Measurements on LaRhO3 (GdFeO3 type, Pnma) find a thermal conductivity of 1.5 W/(m K) (polycrystal, 300 K). We ran Boltzmann equation in PET-MAD, on a structure that the potential relaxed and DFT didn't on LaRhO₃ (space group Cmcm, No. 63) (temperature: 300) and found that its coherence fraction κ_C/κ_L at room temperature (MLIP, BTE) is 1.25 %, its τ_4ph⁻¹/τ_tot⁻¹ for heat-carrying phonons at room temperature (machine-learned potential, Boltzmann equation) is 4.7 %, its phonon mean free path at 50% cumulative lattice thermal conductivity at room temperature (BTE, machine-learning potential) is 43.4 nm, its lattice contribution to the a-axis thermal conductivity at room temperature (MLFF + BTE) is 24.17 W/(m·K), its MLIP-based phonon thermal conductivity in the b direction at room temperature from Boltzmann transport theory is 12.16 W/(m·K) and its κ_ph ∥ c (300 K, BTE, ML potential) is 17.55 W/(m·K). We ran Boltzmann equation in PET-MAD, on a structure that the potential relaxed and DFT didn't on K4SnO4 (space group C2/c) (temperature: 300) and found that its coherence fraction κ_C/κ_L at room temperature (MLIP, BTE) is 35.00 %, its τ_4ph⁻¹/τ_tot⁻¹ for heat-carrying phonons at room temperature (machine-learned potential, Boltzmann equation) is 20.0 %, its phonon mean free path at 50% cumulative lattice thermal conductivity at room temperature (BTE, machine-learning potential) is 5.9 nm, its lattice contribution to the a-axis thermal conductivity at room temperature (MLFF + BTE) is 1.16 W/(m·K), its MLIP-based phonon thermal conductivity in the b direction at room temperature from Boltzmann transport theory is 1.05 W/(m·K) and its κ_ph ∥ c (300 K, BTE, ML potential) is 1.15 W/(m·K). We ran Boltzmann equation in PET-MAD, on a structure that the potential relaxed and DFT didn't on SnAs₃ (space group P2/m, No. 10) (temperature: 300) and found that its coherence fraction κ_C/κ_L at room temperature (MLIP, BTE) is 0.44 %, its τ_4ph⁻¹/τ_tot⁻¹ for heat-carrying phonons at room temperature (machine-learned potential, Boltzmann equation) is 11.1 %, its phonon mean free path at 50% cumulative lattice thermal conductivity at room temperature (BTE, machine-learning potential) is 67.1 nm, its lattice contribution to the a-axis thermal conductivity at room temperature (MLFF + BTE) is 6.76 W/(m·K), its MLIP-based phonon thermal conductivity in the b direction at room temperature from Boltzmann transport theory is 24.52 W/(m·K) and its κ_ph ∥ c (300 K, BTE, ML potential) is 2.45 W/(m·K). We ran Boltzmann equation in PET-MAD, on a structure that the potential relaxed and DFT didn't on chalcopyrite MgSiAs₂ (space group I-42d, No. 122) (temperature: 300) and found that its coherence fraction κ_C/κ_L at room temperature (MLIP, BTE) is 0.55 %, its τ_4ph⁻¹/τ_tot⁻¹ for heat-carrying phonons at room temperature (machine-learned potential, Boltzmann equation) is 10.9 %, its phonon mean free path at 50% cumulative lattice thermal conductivity at room temperature (BTE, machine-learning potential) is 253.8 nm, its lattice contribution to the a-axis thermal conductivity at room temperature (MLFF + BTE) is 24.98 W/(m·K), its MLIP-based phonon thermal conductivity in the b direction at room temperature from Boltzmann transport theory is 24.98 W/(m·K) and its κ_ph ∥ c (300 K, BTE, ML potential) is 25.78 W/(m·K). We ran Boltzmann equation in PET-MAD, on a structure that the potential relaxed and DFT didn't on VPO₅ (space group P4/n, No. 85) (temperature: 300) and found that its coherence fraction κ_C/κ_L at room temperature (MLIP, BTE) is 3.67 %, its τ_4ph⁻¹/τ_tot⁻¹ for heat-carrying phonons at room temperature (machine-learned potential, Boltzmann equation) is 8.5 %, its phonon mean free path at 50% cumulative lattice thermal conductivity at room temperature (BTE, machine-learning potential) is 29.1 nm, its lattice contribution to the a-axis thermal conductivity at room temperature (MLFF + BTE) is 10.92 W/(m·K), its MLIP-based phonon thermal conductivity in the b direction at room temperature from Boltzmann transport theory is 10.92 W/(m·K) and its κ_ph ∥ c (300 K, BTE, ML potential) is 2.55 W/(m·K). We ran Boltzmann equation in PET-MAD, on a structure that the potential relaxed and DFT didn't on VCoSn (space group F-43m, No. 216) (temperature: 300) and found that its coherence fraction κ_C/κ_L at room temperature (MLIP, BTE) is 1.38 %, its τ_4ph⁻¹/τ_tot⁻¹ for heat-carrying phonons at room temperature (machine-learned potential, Boltzmann equation) is 12.6 %, its phonon mean free path at 50% cumulative lattice thermal conductivity at room temperature (BTE, machine-learning potential) is 37.1 nm, its lattice contribution to the a-axis thermal conductivity at room temperature (MLFF + BTE) is 16.86 W/(m·K), its MLIP-based phonon thermal conductivity in the b direction at room temperature from Boltzmann transport theory is 16.86 W/(m·K) and its κ_ph ∥ c (300 K, BTE, ML potential) is 16.86 W/(m·K). We ran Boltzmann equation in PET-MAD, on a structure that the potential relaxed and DFT didn't on KSbO3 (space group R-3) (temperature: 300) and found that its coherence fraction κ_C/κ_L at room temperature (MLIP, BTE) is 3.32 %, its τ_4ph⁻¹/τ_tot⁻¹ for heat-carrying phonons at room temperature (machine-learned potential, Boltzmann equation) is 4.6 %, its phonon mean free path at 50% cumulative lattice thermal conductivity at room temperature (BTE, machine-learning potential) is 39.0 nm, its lattice contribution to the a-axis thermal conductivity at room temperature (MLFF + BTE) is 7.93 W/(m·K), its MLIP-based phonon thermal conductivity in the b direction at room temperature from Boltzmann transport theory is 7.93 W/(m·K) and its κ_ph ∥ c (300 K, BTE, ML potential) is 2.95 W/(m·K). When Li2Be2SiS5 (space group P1) (temperature: 300) is calculated with Boltzmann equation in PET-MAD, on a structure that the potential relaxed and DFT didn't, the coherence fraction κ_C/κ_L at room temperature (MLIP, BTE) is 0.79 %, the τ_4ph⁻¹/τ_tot⁻¹ for heat-carrying phonons at room temperature (machine-learned potential, Boltzmann equation) is 6.2 %, the phonon mean free path at 50% cumulative lattice thermal conductivity at room temperature (BTE, machine-learning potential) is 99.8 nm, the lattice contribution to the a-axis thermal conductivity at room temperature (MLFF + BTE) is 15.24 W/(m·K), the MLIP-based phonon thermal conductivity in the b direction at room temperature from Boltzmann transport theory is 16.26 W/(m·K) and the κ_ph ∥ c (300 K, BTE, ML potential) is 15.65 W/(m·K). We ran Boltzmann equation in PET-MAD, on a structure that the potential relaxed and DFT didn't on TlAuS (space group Pmma, No. 51) (temperature: 300) and found that its coherence fraction κ_C/κ_L at room temperature (MLIP, BTE) is 15.79 %, its τ_4ph⁻¹/τ_tot⁻¹ for heat-carrying phonons at room temperature (machine-learned potential, Boltzmann equation) is 23.8 %, its phonon mean free path at 50% cumulative lattice thermal conductivity at room temperature (BTE, machine-learning potential) is 2.8 nm, its lattice contribution to the a-axis thermal conductivity at room temperature (MLFF + BTE) is 0.80 W/(m·K), its MLIP-based phonon thermal conductivity in the b direction at room temperature from Boltzmann transport theory is 0.38 W/(m·K) and its κ_ph ∥ c (300 K, BTE, ML potential) is 0.48 W/(m·K). We ran Boltzmann equation in PET-MAD, on a structure that the potential relaxed and DFT didn't on TiSnO₄ (space group I4₁md, No. 109) (temperature: 300) and found that its coherence fraction κ_C/κ_L at room temperature (MLIP, BTE) is 16.00 %, its τ_4ph⁻¹/τ_tot⁻¹ for heat-carrying phonons at room temperature (machine-learned potential, Boltzmann equation) is 21.0 %, its phonon mean free path at 50% cumulative lattice thermal conductivity at room temperature (BTE, machine-learning potential) is 7.5 nm, its lattice contribution to the a-axis thermal conductivity at room temperature (MLFF + BTE) is 4.53 W/(m·K), its MLIP-based phonon thermal conductivity in the b direction at room temperature from Boltzmann transport theory is 4.53 W/(m·K) and its κ_ph ∥ c (300 K, BTE, ML potential) is 6.36 W/(m·K). We ran Boltzmann equation in PET-MAD, on a structure that the potential relaxed and DFT didn't on La₂CO₅ (space group C2/c, No. 15) (temperature: 300) and found that its coherence fraction κ_C/κ_L at room temperature (MLIP, BTE) is 21.06 %, its τ_4ph⁻¹/τ_tot⁻¹ for heat-carrying phonons at room temperature (machine-learned potential, Boltzmann equation) is 20.2 %, its phonon mean free path at 50% cumulative lattice thermal conductivity at room temperature (BTE, machine-learning potential) is 40.6 nm, its lattice contribution to the a-axis thermal conductivity at room temperature (MLFF + BTE) is 2.03 W/(m·K), its MLIP-based phonon thermal conductivity in the b direction at room temperature from Boltzmann transport theory is 2.04 W/(m·K) and its κ_ph ∥ c (300 K, BTE, ML potential) is 2.46 W/(m·K). When Mg₂NbO₂F₃ (space group Pmn2₁, No. 31) (temperature: 300) is calculated with Boltzmann equation in PET-MAD, on a structure that the potential relaxed and DFT didn't, the coherence fraction κ_C/κ_L at room temperature (MLIP, BTE) is 2.93 %, the τ_4ph⁻¹/τ_tot⁻¹ for heat-carrying phonons at room temperature (machine-learned potential, Boltzmann equation) is 5.1 %, the phonon mean free path at 50% cumulative lattice thermal conductivity at room temperature (BTE, machine-learning potential) is 24.5 nm, the lattice contribution to the a-axis thermal conductivity at room temperature (MLFF + BTE) is 23.01 W/(m·K), the MLIP-based phonon thermal conductivity in the b direction at room temperature from Boltzmann transport theory is 3.87 W/(m·K) and the κ_ph ∥ c (300 K, BTE, ML potential) is 13.51 W/(m·K). When Cu₃TaTe₃Se (space group R3m, No. 160) (temperature: 300) is calculated with Boltzmann equation in PET-MAD, on a structure that the potential relaxed and DFT didn't, the coherence fraction κ_C/κ_L at room temperature (MLIP, BTE) is 1.00 %, the τ_4ph⁻¹/τ_tot⁻¹ for heat-carrying phonons at room temperature (machine-learned potential, Boltzmann equation) is 10.0 %, the phonon mean free path at 50% cumulative lattice thermal conductivity at room temperature (BTE, machine-learning potential) is 125.0 nm, the lattice contribution to the a-axis thermal conductivity at room temperature (MLFF + BTE) is 5.04 W/(m·K), the MLIP-based phonon thermal conductivity in the b direction at room temperature from Boltzmann transport theory is 5.04 W/(m·K) and the κ_ph ∥ c (300 K, BTE, ML potential) is 5.49 W/(m·K). We ran Boltzmann equation in PET-MAD, on a structure that the potential relaxed and DFT didn't on TiGeO₄ (space group Cmmm, No. 65) (temperature: 300) and found that its coherence fraction κ_C/κ_L at room temperature (MLIP, BTE) is 2.73 %, its τ_4ph⁻¹/τ_tot⁻¹ for heat-carrying phonons at room temperature (machine-learned potential, Boltzmann equation) is 7.2 %, its phonon mean free path at 50% cumulative lattice thermal conductivity at room temperature (BTE, machine-learning potential) is 23.0 nm, its lattice contribution to the a-axis thermal conductivity at room temperature (MLFF + BTE) is 14.53 W/(m·K), its MLIP-based phonon thermal conductivity in the b direction at room temperature from Boltzmann transport theory is 16.78 W/(m·K) and its κ_ph ∥ c (300 K, BTE, ML potential) is 25.36 W/(m·K). When NaBaBr₃ (space group Pnma, No. 62) (temperature: 300) is calculated with Boltzmann equation in PET-MAD, on a structure that the potential relaxed and DFT didn't, the coherence fraction κ_C/κ_L at room temperature (MLIP, BTE) is 37.00 %, the τ_4ph⁻¹/τ_tot⁻¹ for heat-carrying phonons at room temperature (machine-learned potential, Boltzmann equation) is 16.0 %, the phonon mean free path at 50% cumulative lattice thermal conductivity at room temperature (BTE, machine-learning potential) is 4.4 nm, the lattice contribution to the a-axis thermal conductivity at room temperature (MLFF + BTE) is 0.48 W/(m·K), the MLIP-based phonon thermal conductivity in the b direction at room temperature from Boltzmann transport theory is 0.42 W/(m·K) and the κ_ph ∥ c (300 K, BTE, ML potential) is 0.39 W/(m·K). When ZnBeS2 (space group I-42d) (temperature: 300) is calculated with Boltzmann equation in PET-MAD, on a structure that the potential relaxed and DFT didn't, the coherence fraction κ_C/κ_L at room temperature (MLIP, BTE) is 0.69 %, the τ_4ph⁻¹/τ_tot⁻¹ for heat-carrying phonons at room temperature (machine-learned potential, Boltzmann equation) is 6.6 %, the phonon mean free path at 50% cumulative lattice thermal conductivity at room temperature (BTE, machine-learning potential) is 206.3 nm, the lattice contribution to the a-axis thermal conductivity at room temperature (MLFF + BTE) is 19.87 W/(m·K), the MLIP-based phonon thermal conductivity in the b direction at room temperature from Boltzmann transport theory is 19.87 W/(m·K) and the κ_ph ∥ c (300 K, BTE, ML potential) is 18.49 W/(m·K). When chalcopyrite BeGeN₂ (temperature: 300) is calculated with Boltzmann equation in PET-MAD, on a structure that the potential relaxed and DFT didn't, the coherence fraction κ_C/κ_L at room temperature (MLIP, BTE) is 0.32 %, the τ_4ph⁻¹/τ_tot⁻¹ for heat-carrying phonons at room temperature (machine-learned potential, Boltzmann equation) is 1.2 %, the phonon mean free path at 50% cumulative lattice thermal conductivity at room temperature (BTE, machine-learning potential) is 250.2 nm, the lattice contribution to the a-axis thermal conductivity at room temperature (MLFF + BTE) is 75.91 W/(m·K), the MLIP-based phonon thermal conductivity in the b direction at room temperature from Boltzmann transport theory is 75.91 W/(m·K) and the κ_ph ∥ c (300 K, BTE, ML potential) is 84.33 W/(m·K). We ran Boltzmann equation in PET-OMat, on a structure that the potential relaxed and DFT didn't on BaThV₂O₆ (space group P2₁/m, No. 11) (temperature: 300) and found that its coherence fraction κ_C/κ_L at room temperature (MLIP, BTE) is 13.71 %, its τ_4ph⁻¹/τ_tot⁻¹ for heat-carrying phonons at room temperature (machine-learned potential, Boltzmann equation) is 6.3 %, its phonon mean free path at 50% cumulative lattice thermal conductivity at room temperature (BTE, machine-learning potential) is 24.8 nm, its lattice contribution to the a-axis thermal conductivity at room temperature (MLFF + BTE) is 2.87 W/(m·K), its MLIP-based phonon thermal conductivity in the b direction at room temperature from Boltzmann transport theory is 4.10 W/(m·K) and its κ_ph ∥ c (300 K, BTE, ML potential) is 2.86 W/(m·K). When LuRu₃RhP₁₂ (space group R-3, No. 148) (temperature: 300) is calculated with Boltzmann equation in PET-MAD, on a structure that the potential relaxed and DFT didn't, the coherence fraction κ_C/κ_L at room temperature (MLIP, BTE) is 7.00 %, the τ_4ph⁻¹/τ_tot⁻¹ for heat-carrying phonons at room temperature (machine-learned potential, Boltzmann equation) is 10.0 %, the phonon mean free path at 50% cumulative lattice thermal conductivity at room temperature (BTE, machine-learning potential) is 13.8 nm, the lattice contribution to the a-axis thermal conductivity at room temperature (MLFF + BTE) is 4.09 W/(m·K), the MLIP-based phonon thermal conductivity in the b direction at room temperature from Boltzmann transport theory is 4.09 W/(m·K) and the κ_ph ∥ c (300 K, BTE, ML potential) is 4.11 W/(m·K). When CaGa₂GeN₄ (space group Pmn2₁, No. 31) (temperature: 300) is calculated with Boltzmann equation in PET-MAD, on a structure that the potential relaxed and DFT didn't, the coherence fraction κ_C/κ_L at room temperature (MLIP, BTE) is 0.94 %, the τ_4ph⁻¹/τ_tot⁻¹ for heat-carrying phonons at room temperature (machine-learned potential, Boltzmann equation) is 4.2 %, the phonon mean free path at 50% cumulative lattice thermal conductivity at room temperature (BTE, machine-learning potential) is 127.7 nm, the lattice contribution to the a-axis thermal conductivity at room temperature (MLFF + BTE) is 26.24 W/(m·K), the MLIP-based phonon thermal conductivity in the b direction at room temperature from Boltzmann transport theory is 19.99 W/(m·K) and the κ_ph ∥ c (300 K, BTE, ML potential) is 30.97 W/(m·K). We ran Boltzmann equation in PET-MAD, on a structure that the potential relaxed and DFT didn't on LaCdPO (space group R-3m, No. 166) (temperature: 300) and found that its coherence fraction κ_C/κ_L at room temperature (MLIP, BTE) is 3.38 %, its τ_4ph⁻¹/τ_tot⁻¹ for heat-carrying phonons at room temperature (machine-learned potential, Boltzmann equation) is 10.5 %, its phonon mean free path at 50% cumulative lattice thermal conductivity at room temperature (BTE, machine-learning potential) is 35.9 nm, its lattice contribution to the a-axis thermal conductivity at room temperature (MLFF + BTE) is 4.85 W/(m·K), its MLIP-based phonon thermal conductivity in the b direction at room temperature from Boltzmann transport theory is 4.85 W/(m·K) and its κ_ph ∥ c (300 K, BTE, ML potential) is 2.92 W/(m·K). When Li₂CuTaS₄ (space group P-42m, No. 111) (temperature: 300) is calculated with Boltzmann equation in PET-MAD, on a structure that the potential relaxed and DFT didn't, the coherence fraction κ_C/κ_L at room temperature (MLIP, BTE) is 2.15 %, the τ_4ph⁻¹/τ_tot⁻¹ for heat-carrying phonons at room temperature (machine-learned potential, Boltzmann equation) is 16.8 %, the phonon mean free path at 50% cumulative lattice thermal conductivity at room temperature (BTE, machine-learning potential) is 45.3 nm, the lattice contribution to the a-axis thermal conductivity at room temperature (MLFF + BTE) is 2.46 W/(m·K), the MLIP-based phonon thermal conductivity in the b direction at room temperature from Boltzmann transport theory is 2.46 W/(m·K) and the κ_ph ∥ c (300 K, BTE, ML potential) is 8.81 W/(m·K). We ran Boltzmann equation in PET-MAD, on a structure that the potential relaxed and DFT didn't on NaLuFeH₆ (space group F-43m, No. 216) (temperature: 300) and found that its coherence fraction κ_C/κ_L at room temperature (MLIP, BTE) is 1.00 %, its τ_4ph⁻¹/τ_tot⁻¹ for heat-carrying phonons at room temperature (machine-learned potential, Boltzmann equation) is 7.0 %, its phonon mean free path at 50% cumulative lattice thermal conductivity at room temperature (BTE, machine-learning potential) is 52.0 nm, its lattice contribution to the a-axis thermal conductivity at room temperature (MLFF + BTE) is 10.88 W/(m·K), its MLIP-based phonon thermal conductivity in the b direction at room temperature from Boltzmann transport theory is 10.88 W/(m·K) and its κ_ph ∥ c (300 K, BTE, ML potential) is 10.88 W/(m·K). We ran Boltzmann equation in PET-OMat, on a structure that the potential relaxed and DFT didn't on Mg₂VO₃ (space group P-3m1, No. 164) (temperature: 300) and found that its coherence fraction κ_C/κ_L at room temperature (MLIP, BTE) is 1.60 %, its τ_4ph⁻¹/τ_tot⁻¹ for heat-carrying phonons at room temperature (machine-learned potential, Boltzmann equation) is 11.0 %, its phonon mean free path at 50% cumulative lattice thermal conductivity at room temperature (BTE, machine-learning potential) is 18.2 nm, its lattice contribution to the a-axis thermal conductivity at room temperature (MLFF + BTE) is 22.29 W/(m·K), its MLIP-based phonon thermal conductivity in the b direction at room temperature from Boltzmann transport theory is 22.29 W/(m·K) and its κ_ph ∥ c (300 K, BTE, ML potential) is 17.80 W/(m·K). When Tl₂Pb₄Mg₃Ge₄S₁₆ (space group I-42d, No. 122) (temperature: 300) is calculated with Boltzmann equation in PET-MAD, on a structure that the potential relaxed and DFT didn't, the coherence fraction κ_C/κ_L at room temperature (MLIP, BTE) is 58.68 %, the τ_4ph⁻¹/τ_tot⁻¹ for heat-carrying phonons at room temperature (machine-learned potential, Boltzmann equation) is 14.7 %, the phonon mean free path at 50% cumulative lattice thermal conductivity at room temperature (BTE, machine-learning potential) is 26.3 nm, the lattice contribution to the a-axis thermal conductivity at room temperature (MLFF + BTE) is 0.38 W/(m·K), the MLIP-based phonon thermal conductivity in the b direction at room temperature from Boltzmann transport theory is 0.38 W/(m·K) and the κ_ph ∥ c (300 K, BTE, ML potential) is 0.41 W/(m·K). When BiO₂ (space group C2/c, No. 15) (temperature: 300) is calculated with Boltzmann equation in PET-MAD, on a structure that the potential relaxed and DFT didn't, the coherence fraction κ_C/κ_L at room temperature (MLIP, BTE) is 5.93 %, the τ_4ph⁻¹/τ_tot⁻¹ for heat-carrying phonons at room temperature (machine-learned potential, Boltzmann equation) is 7.6 %, the phonon mean free path at 50% cumulative lattice thermal conductivity at room temperature (BTE, machine-learning potential) is 17.1 nm, the lattice contribution to the a-axis thermal conductivity at room temperature (MLFF + BTE) is 5.03 W/(m·K), the MLIP-based phonon thermal conductivity in the b direction at room temperature from Boltzmann transport theory is 4.09 W/(m·K) and the κ_ph ∥ c (300 K, BTE, ML potential) is 5.25 W/(m·K). We ran Boltzmann equation in PET-OMat, on a structure that the potential relaxed and DFT didn't on BiFeGe₂O₇ (space group P2₁/c, No. 14) (temperature: 300) and found that its coherence fraction κ_C/κ_L at room temperature (MLIP, BTE) is 20.43 %, its τ_4ph⁻¹/τ_tot⁻¹ for heat-carrying phonons at room temperature (machine-learned potential, Boltzmann equation) is 8.6 %, its phonon mean free path at 50% cumulative lattice thermal conductivity at room temperature (BTE, machine-learning potential) is 22.1 nm, its lattice contribution to the a-axis thermal conductivity at room temperature (MLFF + BTE) is 1.29 W/(m·K), its MLIP-based phonon thermal conductivity in the b direction at room temperature from Boltzmann transport theory is 2.69 W/(m·K) and its κ_ph ∥ c (300 K, BTE, ML potential) is 1.98 W/(m·K). When InGaVO₄F (space group C2/m, No. 12) (temperature: 300) is calculated with Boltzmann equation in PET-OMat, on a structure that the potential relaxed and DFT didn't, the coherence fraction κ_C/κ_L at room temperature (MLIP, BTE) is 3.46 %, the τ_4ph⁻¹/τ_tot⁻¹ for heat-carrying phonons at room temperature (machine-learned potential, Boltzmann equation) is 6.1 %, the phonon mean free path at 50% cumulative lattice thermal conductivity at room temperature (BTE, machine-learning potential) is 30.7 nm, the lattice contribution to the a-axis thermal conductivity at room temperature (MLFF + BTE) is 4.68 W/(m·K), the MLIP-based phonon thermal conductivity in the b direction at room temperature from Boltzmann transport theory is 15.72 W/(m·K) and the κ_ph ∥ c (300 K, BTE, ML potential) is 3.26 W/(m·K). We ran Boltzmann equation in PET-MAD, on a structure that the potential relaxed and DFT didn't on ZnBe₃Te₄ (space group P-43m, No. 215) (temperature: 300) and found that its coherence fraction κ_C/κ_L at room temperature (MLIP, BTE) is 0.79 %, its τ_4ph⁻¹/τ_tot⁻¹ for heat-carrying phonons at room temperature (machine-learned potential, Boltzmann equation) is 8.5 %, its phonon mean free path at 50% cumulative lattice thermal conductivity at room temperature (BTE, machine-learning potential) is 200.9 nm, its lattice contribution to the a-axis thermal conductivity at room temperature (MLFF + BTE) is 26.44 W/(m·K), its MLIP-based phonon thermal conductivity in the b direction at room temperature from Boltzmann transport theory is 26.44 W/(m·K) and its κ_ph ∥ c (300 K, BTE, ML potential) is 26.44 W/(m·K). When ZnPtO3 (space group R-3) (temperature: 300) is calculated with Boltzmann equation in PET-MAD, on a structure that the potential relaxed and DFT didn't, the coherence fraction κ_C/κ_L at room temperature (MLIP, BTE) is 2.81 %, the τ_4ph⁻¹/τ_tot⁻¹ for heat-carrying phonons at room temperature (machine-learned potential, Boltzmann equation) is 12.7 %, the phonon mean free path at 50% cumulative lattice thermal conductivity at room temperature (BTE, machine-learning potential) is 47.9 nm, the lattice contribution to the a-axis thermal conductivity at room temperature (MLFF + BTE) is 12.15 W/(m·K), the MLIP-based phonon thermal conductivity in the b direction at room temperature from Boltzmann transport theory is 12.15 W/(m·K) and the κ_ph ∥ c (300 K, BTE, ML potential) is 6.23 W/(m·K). We ran Boltzmann equation in PET-MAD, on a structure that the potential relaxed and DFT didn't on GeSi3As2 (space group C2/m) (temperature: 300) and found that its coherence fraction κ_C/κ_L at room temperature (MLIP, BTE) is 0.31 %, its τ_4ph⁻¹/τ_tot⁻¹ for heat-carrying phonons at room temperature (machine-learned potential, Boltzmann equation) is 5.9 %, its phonon mean free path at 50% cumulative lattice thermal conductivity at room temperature (BTE, machine-learning potential) is 208.7 nm, its lattice contribution to the a-axis thermal conductivity at room temperature (MLFF + BTE) is 9.77 W/(m·K), its MLIP-based phonon thermal conductivity in the b direction at room temperature from Boltzmann transport theory is 42.20 W/(m·K) and its κ_ph ∥ c (300 K, BTE, ML potential) is 19.28 W/(m·K). We ran Boltzmann equation in PET-MAD, on a structure that the potential relaxed and DFT didn't on CuScSe₂ (space group P3m1, No. 156) (temperature: 300) and found that its coherence fraction κ_C/κ_L at room temperature (MLIP, BTE) is 4.00 %, its τ_4ph⁻¹/τ_tot⁻¹ for heat-carrying phonons at room temperature (machine-learned potential, Boltzmann equation) is 9.0 %, its phonon mean free path at 50% cumulative lattice thermal conductivity at room temperature (BTE, machine-learning potential) is 44.9 nm, its lattice contribution to the a-axis thermal conductivity at room temperature (MLFF + BTE) is 4.34 W/(m·K), its MLIP-based phonon thermal conductivity in the b direction at room temperature from Boltzmann transport theory is 4.34 W/(m·K) and its κ_ph ∥ c (300 K, BTE, ML potential) is 2.98 W/(m·K).